## La8As3PSe4 (space group R-3m)
r2SCAN+rVV10 results
centre of gravity of the occupied As 4p states with respect to the Fermi energy: -2.58 eV
3p orbital population per P atom (occupied states): 3.8
centre of gravity of the occupied P 3p states with respect to the Fermi energy: -2.65 eV
4p orbital population per Se atom (occupied states): 4.5
centre of gravity of the occupied Se 4p states with respect to the Fermi energy: -4.20 eV

## Ta5Ti5Ge6 (space group Amm2)
DFT (r2SCAN) results
unscreened Drude ħω_p: 2.57 eV
smallest principal value of unscreened ħω_p: 1.61 eV
energy of the lowest-lying plasmon: 19.78 eV
solar absorptivity of the opaque material: 46 %
daylight transmittance of a 10 nm film: 21 %
hyperbolic bandwidth: 0.00 eV

## VLa2CaO6 (space group R-3)
hybrid DFT (HSE06) results
theoretical minimum vertical gap between the valence and conduction bands: 2.94 eV

## In2TeSe (space group P-6m2)
DFT (r2SCAN) results
r2SCAN band gap before spin-orbit correction: 0.43 eV

## IrMnBiO6 (space group P42nm)
hybrid DFT (HSE06) results
theoretical bandgap energy: 0.00 eV

## ZnMg7 (space group I4/mmm)
DFT (r2SCAN) results
bulk modulus B: 42 GPa

## In3CuY3Ge2 (space group P-62m)
DFT (r2SCAN) results
mean Y Bader volume: 16.9 Å3
mean Cu Bader volume: 17.7 Å3
mean In Bader volume: 24.4 Å3
mean Ge Bader volume: 28.3 Å3

## IrCa4Sr (space group Immm)
DFT (r2SCAN) results
C_abs/V of a small sphere in water (400–700 nm): 49 μm²/μm³
C_abs/V of a small sphere in water (700–1350 nm): 9.3 μm²/μm³

## Cs3Sb2 (space group C2/c)
r2SCAN+rVV10 results
theoretical E_CBM − E_VBM in the gapped spin channel: 1.12 eV

## CuPd8P2 (space group C2/m)
DFT (r2SCAN) results
real part of the dielectric function at 633 nm: -4.7
imaginary part of the relative permittivity at 633 nm: 19

## SnInAg5 (space group C2/c)
DFT (r2SCAN) results
5s orbital population per Sn atom (occupied states): 1.6
centre of gravity of the occupied Sn 5s states with respect to the Fermi energy: -7.48 eV
5p orbital population per Sn atom (occupied states): 3.1
centre of gravity of the occupied Sn 5p states with respect to the Fermi energy: -3.26 eV

## CuGaTeSe (space group R3m)
r2SCAN+rVV10 results
elastic shear modulus: 17.7 GPa
Young's modulus E: 48.4 GPa
Poisson's ratio ν: 0.37
calculated density: 5.73 g/cm³
bulk modulus under hydrostatic loading: 61.1 GPa
universal anisotropic index: 2.4